First-principles data

According to PBE0-D3(BJ), the gas-phase reaction P(NMe2) → P + NMe2 has a length of the P-N bond to the dissociating ligand before dissociation of 1.648 Å, a Σ(Wiberg-Mayer bond orders) to the leaving ligand of 1.40, a relaxed force constant of the bond that breaks of 506 N/m, a sum of Bader atomic charges over the leaving ligand in the reactant of -0.61 e and an electronic dissociation energy to frozen fragments of 288 kJ/mol.
At the PBE0-D3(BJ) level, the gas-phase reaction PCl2(NHMe) → PCl2 + NHMe shows a length of the P-N bond to the dissociating ligand before dissociation of 1.654 Å, a Σ(Wiberg-Mayer bond orders) to the leaving ligand of 1.05, a relaxed force constant of the bond that breaks of 433 N/m, a sum of Bader atomic charges over the leaving ligand in the reactant of -0.65 e and an electronic dissociation energy to frozen fragments of 339 kJ/mol.